Simulation summary

Q: What does r2SCAN+rVV10 on rescaled rev-vdW-DF2 geometries give for Pt in place of one Al atom 2.2 Å below the Al/Ir-terminated IrAl(110) surface (remark: the same calculation in rev-vdW-DF2 missed its lab check on pure metals)?
A: The substitution energy (Pt taken from solid Pt, Al returned to solid Al) is 3.47 eV and the segregation energy (from the like site 4.4 Å deep, negative if this site is favored) is -0.39 eV.

Q: What does BEEF-vdW on rescaled rev-vdW-DF2 geometries give for the Mg_Ir defect 0.8 Å beneath the Si-terminated (011) surface of IrSi (Mg relaxes to an off-site position, axes chosen so that b < a < c) (remark: the same calculation in rev-vdW-DF2 missed its lab check on pure metals)?
A: The substitution energy (Mg taken from solid Mg, Ir returned to solid Ir) is 0.36 eV and the segregation energy (from the like site 3.5 Å deep, negative if this site is favored) is -0.40 eV.

Q: What does BEEF-vdW on rescaled rev-vdW-DF2 geometries give for Al_Ru in the first atomic plane of stepped Ru(10-15) (remark: the same calculation in rev-vdW-DF2 missed its lab check on pure metals)?
A: The substitution energy (Al taken from solid Al, Ru returned to solid Ru) is -1.82 eV and the segregation energy (from the like site 3.9 Å deep, negative if this site is favored) is -1.02 eV.

Task: estimate the rev-vdW-DF2 result for substitutional C (Ru site, 4.2 Å deep) in Ru/Si-terminated RuSi(110) (CsCl prototype) (optimized geometry has C off its nominal site) (remark: this method missed its lab check on pure metals).
Answer: substitution energy (C taken from gaseous CH4 minus 2 H2, Ru returned to solid Ru) 4.91 eV

Q: What does RPBE on rescaled rev-vdW-DF2 geometries give for Ta in place of one Mo atom 4.4 Å below the Mo(110) surface (remark: the same calculation in rev-vdW-DF2 missed its lab check on pure metals)?
A: The substitution energy (Ta taken from solid Ta, Mo returned to solid Mo) is -0.53 eV.

Task: estimate the rev-vdW-DF2 result for I substituting for one Mo atom at a depth of 5.0 Å in Si-terminated tetragonal MoSi2(112) (remark: this method missed its lab check on pure metals; metastable, as a structure with a displaced host atom lies lower).
Answer: substitution energy (I taken from gaseous HI minus ½ H2, Mo returned to solid Mo) 7.28 eV

Task: estimate the BEEF-vdW on rescaled rev-vdW-DF2 geometries result for F in place of one Si atom 0.5 Å below the Si/Ti-terminated C54-TiSi2(131) surface (axes a < b < c) (remark: the same calculation in rev-vdW-DF2 missed its lab check on pure metals; metastable, as the impurity lies over 1 eV lower away from the site).
Answer: substitution energy (F taken from gaseous HF minus ½ H2, Si returned to solid Si) 0.65 eV and segregation energy (from the like site 4.6 Å deep, negative if this site is favored) -1.42 eV

Task: estimate the r2SCAN+rVV10 on rescaled rev-vdW-DF2 geometries result for the As_Si defect 0.4 Å beneath the Sc-terminated (010) surface of ScSi (axes c < a < b) (remark: the same calculation in rev-vdW-DF2 missed its lab check on pure metals).
Answer: substitution energy (As taken from gaseous AsH3 minus 3/2 H2, Si returned to solid Si) -1.18 eV and segregation energy (from the like site 5.4 Å deep, negative if this site is favored) -0.14 eV

Q: What does r2SCAN+rVV10 on rescaled rev-vdW-DF2 geometries give for Ni in place of one Si atom 4.9 Å below the Ni/Si-terminated NiSi(111) surface (lattice constants ordered b < a < c) (remark: the same calculation in rev-vdW-DF2 missed its lab check on pure metals)?
A: The substitution energy (Ni taken from ferromagnetic solid Ni, Si returned to solid Si) is 1.58 eV.

Q: What does r2SCAN+rVV10 on rescaled rev-vdW-DF2 geometries give for N_Rh in Rh(100) (site depth 3.7 Å) (optimized geometry has N off its nominal site) (remark: the same calculation in rev-vdW-DF2 missed its lab check on pure metals)?
A: The substitution energy (N taken from gaseous NH3 minus 3/2 H2, Rh returned to solid Rh) is 3.78 eV.

Task: estimate the BEEF-vdW on rescaled rev-vdW-DF2 geometries result for sulfur incorporated substitutionally at one lattice site 2.0 Å into ferromagnetic nickel from its (111) surface (remark: the same calculation in rev-vdW-DF2 missed its lab check on pure metals).
Answer: substitution energy (S taken from gaseous H2S minus H2, Ni returned to ferromagnetic solid Ni) 0.64 eV and segregation energy (from the like site 4.0 Å deep, negative if this site is favored) 0.04 eV

Q: What does RPBE on rescaled rev-vdW-DF2 geometries give for Hf_Al in Al(111) (site depth 2.4 Å) (remark: the same calculation in rev-vdW-DF2 missed its lab check on pure metals)?
A: The substitution energy (Hf taken from solid Hf, Al returned to solid Al) is -0.84 eV and the segregation energy (from the like site 4.7 Å deep, negative if this site is favored) is 0.22 eV.